Computed values

[PBEsol] monoclinic CoPd3Si4 (Pm), Ga_Si (site 4 of 4), 1 in 16: substitution energy = 0.10 eV
[r2SCAN+rVV10] triclinic antimony trisulfide (Sb2S3) (P-1), Br_S (site 1 of 6), 1 in 24: substitution energy = 0.45 eV